r2SCAN on HSE06 geometries gives substitutional Ni on the Si site (Ni_Si) in 4H-SiC [P6₃mc] (4H polytype, charge +1, spin 1/2, on the hexagonal site of Si, about Cs symmetry, nucleus: C with 4 Si at 1.88 to 1.89 Å, 4.75 Å from the atom with the most spin) (remark: in a test radical the isotropic part was over 25% off the all-electron value) an isotropic ¹³C hyperfine coupling a of 9.80 MHz and an axial ¹³C hyperfine coupling b (A∥ = a + 2b) of 2.45 MHz.